Computed values

Compound & Symmetry & Method & Remark & Result \\
\hline
HfTiNbGe & P4mm & PET-MAD-S 1.6 (machine-learned potential) & without LO-TO splitting & highest-frequency Γ mode without LO–TO splitting 256 cm^-1 \\
Rb$_2$O & I4$_1$/amd & HSE06 & - & computed band gap 0.8 eV \\